compound, space group, functional, result
Ba8SrIn4N, I4/m, DFT (r2SCAN), log-log slope of magnetic moment versus volume 0.85; hydrostatic bulk modulus 18.7 GPa
monoclinic C12H16Br2CuN8, C2/c, r2SCAN+rVV10, hull distance 178 meV atom⁻¹; cohesive energy per atom 4.61 eV atom⁻¹; volumetric mass density 2.04 g cm⁻³
cubic ScMgAuIn, F-43m, DFT (r2SCAN), average atomic basin volume of scandium from Bader analysis 11.9 Å3; average atomic basin volume of magnesium from Bader analysis 6.2 Å3; average atomic basin volume of gold from Bader analysis 32.2 Å3; average atomic basin volume of indium from Bader analysis 29.3 Å3
triclinic C10H8I3N2Sb, P-1, r2SCAN+rVV10, electric field gradient V_zz at Sb 20.2 ×10²¹ V/m²; Sb quadrupolar asymmetry parameter η_Q 0.39; modulus of the antimony nuclear quadrupole coupling e²Qq/h 266 MHz; maximum antimony nuclear quadrupole resonance (NQR) frequency 77.5 MHz
tetragonal LuCrO4, I4122, r2SCAN+U, "ab-plane hole mass 15 m₀; c-axis hole mass m_h,c 2.4 m₀"
Sc4AsP3, Cmmm, DFT (r2SCAN), B_0 100 GPa
hexagonal Y3Ni2PtIn3, P-62m, DFT (r2SCAN), ⟨ε_2^inter⟩ (800–2500 nm) 26
clinokurchatovite CaMgB2O5, -, DFT (r2SCAN), average atomic basin volume of calcium from Bader analysis 11.7 Å3; average atomic basin volume of magnesium from Bader analysis 4.6 Å3; average atomic basin volume of boron from Bader analysis 1.5 Å3; average atomic basin volume of oxygen from Bader analysis 14.4 Å3
rhombohedral Sc4NiRu2Sn, R-3m, DFT (r2SCAN), unscreened plasma energy of the conduction electrons 3.64 eV; lowest principal unscreened plasma frequency 3.36 eV; lowest plasmon energy 13.81 eV; solar absorptance α_s (opaque) 45 %; VLT (10 nm film) 36 %; hyperbolic bandwidth 0.00 eV
trigonal TlScSnCl6, P312, r2SCAN+rVV10, average atomic basin volume of thallium from Bader analysis 32.8 Å3; average atomic basin volume of scandium from Bader analysis 9.7 Å3; average atomic basin volume of tin from Bader analysis 22.4 Å3; average atomic basin volume of chlorine from Bader analysis 33.5 Å3
orthorhombic TlTaSe3, Pnma, r2SCAN+rVV10 shifted to the HSE06 gap, a-axis refractive index at 589 nm 3.64; refractive index at 589 nm for light polarized along b 2.84; real part of the refractive index for E ∥ c at 589 nm 4.03
triclinic Tl2MnGaO6, P1, DFT (r2SCAN), magnetic moment per atom 0.0 μB per atom
orthorhombic CaLaAl2, Amm2, DFT (r2SCAN), reflectance at a wavelength of 450 nm 56 %; reflectance at a wavelength of 550 nm 55 %; reflectance at a wavelength of 633 nm 50 %; reflectance at a wavelength of 650 nm 52 %
tetragonal LaAg2BiO2S2, P4mm, DFT (r2SCAN), average atomic basin volume of silver from Bader analysis 17.9 Å3; average atomic basin volume of lanthanum from Bader analysis 19.0 Å3; average atomic basin volume of bismuth from Bader analysis 19.3 Å3; average atomic basin volume of oxygen from Bader analysis 12.7 Å3; average atomic basin volume of sulfur from Bader analysis 23.7 Å3
cubic NbPtCuZn, F-43m, DFT (r2SCAN), intraband plasma frequency 1.42 eV; root-mean-square Fermi velocity 2.28 ×10⁵ m/s; resistivity–mean free path product (ρλ) 63.5 ×10⁻¹⁶ Ω m²
tetragonal ordered CaPt2Sn0.5Ge1.5, P-4m2, DFT (r2SCAN), calculated E_g 0.0 eV
monoclinic VTeF2, P2/c, r2SCAN+U+rVV10, N(E_F) 0.20 per eV per atom
tetragonal Sr2Ir3PtAs4, P-4m2, DFT (r2SCAN), density of states at the Fermi level with spin-orbit coupling 0.50 per eV per atom
hexagonal CaPt5, P6/mmm, DFT (r2SCAN), nearest-neighbour spacing d(Pt–Pt) 2.68 Å; shortest Ca–Pt bond length 3.09 Å
tetragonal Sr2NiCu3Sb4, P-4m2, DFT (r2SCAN), volume-normalized absorption cross section of a small nanosphere in water (400–700 nm) 19 μm²/μm³; volume-normalized absorption cross section of a small nanosphere in water (700–1350 nm) 8.5 μm²/μm³
triclinic Li2AgZnF6, P1, hybrid DFT (HSE06), size of the largest magnetic moment inside any silver atomic sphere 0.63 Bohr magnetons
monoclinic Mg3Fe3(AsO4)4, P21/c, r2SCAN+U shifted to the HSE06 gap, long-wavelength refractive index 1.77; high-frequency relative permittivity 3.15; refractive index at 589 nm 1.80; birefringence Δn at long wavelengths 0.032; birefringence Δn at 589 nm 0.035; Abbe number V_d 37
monoclinic Na4TcN3, Cc, DFT (r2SCAN), Bader partial charge averaged over Na sites 0.84 e; Bader partial charge averaged over Tc sites 1.10 e; Bader partial charge averaged over N sites -1.48 e
rhombohedral Tl2HoInI6, R3, r2SCAN+rVV10, density of states effective mass for electrons 3.7 m₀; conduction band effective density of states N_c at room temperature 1.8e+20 cm⁻³; energy of the next conduction band above the lowest one 0.10 eV; m_h* 0.88 m₀; hole DOS effective mass 0.90 m₀; N_V (300 K) 2.2e+19 cm⁻³
HfNi4Cu, F-43m, DFT (r2SCAN), Bader partial charge averaged over Hf sites 1.73 e; Bader partial charge averaged over Ni sites -0.41 e; Bader partial charge averaged over Cu sites -0.10 e
BaCoNiP2, I-4m2, DFT (r2SCAN), N(E_F) 0.63 per eV per atom
trigonal K3ScU2O9, P-3m1, r2SCAN shifted to the HSE06 gap, ordinary refractive index at 589 nm 2.10; real part of the refractive index for E ∥ c at 589 nm 2.11
monoclinic ordered K0.5Li0.5FeCl4, C2/m, r2SCAN+U+rVV10, mean atomic spin moment of iron including its induced spin density 5 Bohr magnetons
tetragonal Sc3Pt2Ga, P4/mmm, DFT (r2SCAN), interband contribution to ε_2 at 3 eV 7.2; interband contribution to ε_2 at 5 eV 14
tetragonal Rb2HfBr2Cl4, I4/mmm, r2SCAN+rVV10, electric field gradient V_zz at Rb 0.64 ×10²¹ V/m²; Rb quadrupolar asymmetry parameter η_Q 0.00; modulus of the rubidium nuclear quadrupole coupling e²Qq/h 2.05 MHz; maximum rubidium nuclear quadrupole resonance (NQR) frequency 1.03 MHz; electric field gradient V_zz at Hf 10.4 ×10²¹ V/m²; Hf quadrupolar asymmetry parameter η_Q 0.00
C12H44Cl12In2N6O4, P-1, r2SCAN+rVV10, hull distance 84 meV atom⁻¹; cohesive energy per atom 3.80 eV atom⁻¹; volumetric mass density 1.91 g cm⁻³
rhombohedral VMo6, R-3m, DFT (r2SCAN), enthalpy of formation -0.1 eV atom⁻¹